Calculated properties

Q: What does r2SCAN give for RbUO<sub>3</sub>Cl(001) in No. 11 (Cl termination above RbO)?
A: The surface energy is 0.11 J/m².